LiTlNpS3 in Cmcm
functional: r²SCAN
ΔHf: -1.5 eV per atom

Sr2LuSbO6 in C2/m
functional: r²SCAN
ΔHf: -2.9 eV per atom

LaMgPtAl in Amm2
functional: r²SCAN
ΔHf: -0.9 eV per atom

Pd3AgZn12 in P4/mmm
functional: r²SCAN
ΔHf: -0.3 eV per atom

Ba2Ag2Se3 in C2/m
functional: r2SCAN+rVV10
ΔHf: -1.4 eV per atom

Ti2Nb2Mo3 in C2/m
functional: r²SCAN
ΔHf: -0.1 eV per atom

CaCoRuP2 in I-4m2
functional: r²SCAN
ΔHf: -0.9 eV per atom

TiPd2In2 in Pmmn
functional: r²SCAN
ΔHf: -0.5 eV per atom

Fr2TlCeF6 in Fm-3m
functional: r2SCAN+U
ΔHf: -3.3 eV per atom

Ca2YSnO in P4/mmm
functional: r²SCAN
ΔHf: -1.7 eV per atom

LaTa2O5N in P1
functional: r²SCAN
ΔHf: -3.0 eV per atom

Sc2RhAu in P4/mmm
functional: r²SCAN
ΔHf: -0.9 eV per atom